{"compound": "CaRh2P2", "space_group": "No. 139", "system": "(105) surface", "method": "DFT-r2SCAN", "surface energy per unit area [J/m^2]": 0.93}
{"compound": "Ti2TlC MAX phase", "system": "(10-10) surface", "method": "DFT-PBEsol", "surface energy per unit area [J/m^2]": 1.93}
{"compound": "RbBaAg2Te4", "space_group": "I4mm", "system": "(116) surface", "method": "DFT-r2SCAN", "surface energy per unit area [J/m^2]": 0.34}
{"compound": "Bi3AlO6", "space_group": "Cmc21", "system": "(110) surface", "method": "DFT-r2SCAN", "surface energy per unit area [J/m^2]": 0.36}
{"compound": "CrMn2AlB4", "space_group": "Pmmm", "system": "(112) surface", "method": "DFT-r2SCAN", "surface energy per unit area [J/m^2]": 2.28}
{"compound": "Zr3BeP2", "space_group": "No. 62", "system": "(102) surface", "method": "r2SCAN+rVV10", "surface energy per unit area [J/m^2]": 2.13}
{"compound": "NbMoB", "space_group": "No. 63", "system": "(150) surface", "method": "DFT-PBEsol", "surface energy per unit area [J/m^2]": 3.29}
{"compound": "Ba8Bi4O17", "space_group": "No. 8", "system": "(11-1) surface", "method": "DFT-r2SCAN", "remark": "perhaps lowered by a distortion", "surface energy per unit area [J/m^2]": 0.68}
{"compound": "chalcopyrite LiInTe2", "space_group": "I-42d", "system": "(102) surface", "method": "DFT-r2SCAN", "surface energy per unit area [J/m^2]": 0.36}
{"compound": "CuPt5S8", "space_group": "F-43m", "system": "(100) surface", "method": "DFT-PBEsol", "surface energy per unit area [J/m^2]": 0.79}
{"compound": "Co2GaSn", "space_group": "No. 225", "system": "(331) surface", "method": "DFT-r2SCAN", "surface energy per unit area [J/m^2]": 1.24}
{"compound": "Zr2TiO6", "space_group": "No. 60", "system": "(110) surface", "method": "r2SCAN+rVV10", "surface energy per unit area [J/m^2]": 1.42}
{"compound": "Li2IrAl", "space_group": "F-43m", "system": "(110) surface", "method": "DFT-PBEsol", "surface energy per unit area [J/m^2]": 1.37}
{"compound": "Zr2TiN", "space_group": "No. 194", "system": "(10-12) surface", "method": "DFT-r2SCAN", "surface energy per unit area [J/m^2]": 1.95}
{"compound": "AlC4N2H4Br3", "space_group": "No. 15", "system": "(112) surface", "method": "r2SCAN+D4", "surface energy per unit area [J/m^2]": 0.19}
{"compound": "CoIn3", "space_group": "No. 136", "system": "(212) surface, non-spin-polarized", "method": "RPBE", "surface energy per unit area [J/m^2]": 0.60}